First-principles data

r2SCAN+rVV10 predicts that Cu2AlBSe4 [I-4] (remark: doubtful: it includes the strain energy of another functional's geometry) has a formation energy of -0.45 eV/atom.

r2SCAN+D4 predicts that In3BAs3Sb [Pmm2] (remark: doubtful: it includes the strain energy of another functional's geometry) has a formation energy of -0.04 eV/atom.

OFR2 gives SrCo2GeP [I4mm] (remark: doubtful: it includes the strain energy of another functional's geometry) a formation energy of -0.66 eV/atom.

AM05 gives Rh2CdIn [P4/mmm] a formation energy of -0.28 eV/atom.

PET-MAD-S 1.6 (machine-learned potential) predicts that RbMg4P2Bi [R-3m] has a formation energy of -0.64 eV/atom.

PET-OMAD-S (machine-learned potential) predicts that AlPtCu4 [F-43m] has a formation energy of -0.18 eV/atom.

r2SCAN meta-GGA gives MgPdCuGa [F-43m] a formation energy of -0.42 eV/atom.

r2SCAN meta-GGA gives ordered Rb0.5K0.5O [C2/c] a formation energy of -1.14 eV/atom.